Q: What does PBEsol ΔSCF on r2SCAN+rVV10 geometries give for a Cl atom (no bond to the surface; accepting 3 H bonds from O) of reacted SiMeCl3 (split into CH3Cl2Si (on O) and Cl (with no bond to the surface)) on amorphous Al2O3 with 7.2 OH groups/nm² (at a coverage of 0.90/nm²) (remark: not checked against measurements; one small patch, and a learned potential made the glass; the surface is metastable, as it has a lower form; other products may be lower)?
A: The core-level Cl 2p3/2 binding-energy shift (relative to Cl bonded to Si in gaseous SiMeCl3) is -3.10 eV.

Task: estimate the r2SCAN ΔSCF on r2SCAN+rVV10 geometries result for a Cl atom (bonded to Mo) of intact adsorbed MoCl5 on bare Mo(110) (coverage 0.89 per nm²) (remark: not checked against measurements; may be in another magnetic state; at best metastable, as a reacted form is lower; a charge-transfer final state, so the main line may lie higher).
Answer: core-level Cl 2p3/2 binding-energy shift (relative to Cl bonded to H in gaseous HCl, after adding the adsorbate-free surface's work function) -5.80 eV and final-state (screening) part of the Cl 2p3/2 shift (relative to Cl bonded to H in gaseous HCl, after adding the adsorbate-free surface's work function) -3.86 eV

Q: What does PBEsol ΔSCF on r2SCAN+rVV10 geometries give for a Cl atom (bonded to 3 Ru of the surface) of the adsorbed product of the step MoO2Cl2 → MoO2Cl* + Cl* on clean Ru(0001) surface (at a coverage of 0.99/nm²) (remark: not checked against measurements; the product may have lower forms)?
A: The core-level Cl 2p3/2 binding-energy shift (relative to Cl bonded to Mo in gaseous MoO2Cl2, after adding the adsorbate-free surface's work function) is -2.48 eV.

Task: estimate the PBEsol ΔSCF on r2SCAN+rVV10 geometries result for a Cl atom (bonded to Hf of the surface) of reacted HCl (split into Cl (on Hf) and H (on O)) on clean m-HfO2(-111) (at a coverage of 0.76/nm²) (remark: not checked against measurements; other products may be lower).
Answer: core-level Cl 2p3/2 binding-energy shift (relative to Cl bonded to H in gaseous HCl) -3.92 eV

Task: estimate the r2SCAN ΔSCF on r2SCAN+rVV10 geometries result for a Cl atom (bonded to Mo, and to Ti of the surface; one of 2 alike) of intact adsorbed MoO2Cl2 on clean C54 TiSi2(001) surface (at a coverage of 0.64/nm²) (remark: not checked against measurements; the thin slab distorts; the surface is metastable, as it has a lower form; partly dissociated, with a bond stretched by over 18%; at best metastable, as a reacted form is lower).
Answer: core-level Cl 2p3/2 binding-energy shift (relative to Cl bonded to Mo in gaseous MoO2Cl2, after adding the adsorbate-free surface's work function) -4.17 eV, initial-state part of the Cl 2p3/2 shift (relative to Cl bonded to Mo in gaseous MoO2Cl2, after adding the adsorbate-free surface's work function) -1.62 eV and final-state (screening) part of the Cl 2p3/2 shift (relative to Cl bonded to Mo in gaseous MoO2Cl2, after adding the adsorbate-free surface's work function) -2.55 eV

Task: estimate the r2SCAN ΔSCF on r2SCAN+rVV10 geometries result for a Cl atom (in Cl3HMoS; bonded to Mo; one of 3 alike) of the adsorbed product of the step O-MoCl4* + H2S → O-MoCl3(SH)* + HCl (earlier: MoCl5 binds at O-H and loses Cl as HCl) on (101)-oriented α-cristobalite SiO2 with a single-silanol surface concentration of 4.9 × 10¹⁴ cm⁻² (at a coverage of 0.61/nm²) (remark: not checked against measurements; the product may have lower forms).
Answer: core-level Cl 2p3/2 binding-energy shift (relative to Cl bonded to H in gaseous HCl) -2.53 eV, initial-state part of the Cl 2p3/2 shift (relative to Cl bonded to H in gaseous HCl) 0.17 eV and final-state (screening) part of the Cl 2p3/2 shift (relative to Cl bonded to H in gaseous HCl) -2.70 eV

Q: What does r2SCAN ΔSCF on r2SCAN+rVV10 geometries give for a Cl atom (in Cl3MoO; bonded to Mo, and to Al of the surface; one of 3 alike) of the adsorbed product of the step MoOCl4 → MoOCl3* + Cl* on clean Al(111) surface (at a coverage of 0.91/nm²) (remark: not checked against measurements; the product may have lower forms)?
A: The core-level Cl 2p3/2 binding-energy shift (relative to Cl bonded to Mo in gaseous MoOCl4, after adding the adsorbate-free surface's work function) is -2.83 eV, the initial-state part of the Cl 2p3/2 shift (relative to Cl bonded to Mo in gaseous MoOCl4, after adding the adsorbate-free surface's work function) is -0.83 eV and the final-state (screening) part of the Cl 2p3/2 shift (relative to Cl bonded to Mo in gaseous MoOCl4, after adding the adsorbate-free surface's work function) is -2.00 eV.

Q: What does RPBE ΔSCF on r2SCAN+rVV10 geometries give for a Cl atom (bonded to 3 Cu of the surface) of reacted SiMeCl3 (split into CH3Cl2Si (on Cu) and Cl (on Cu)) on bare Cu(111) (coverage 1.14 per nm²) (remark: not checked against measurements; other products may be lower)?
A: The core-level Cl 2p3/2 binding-energy shift (relative to Cl bonded to Si in gaseous SiMeCl3, after adding the adsorbate-free surface's work function) is -3.22 eV.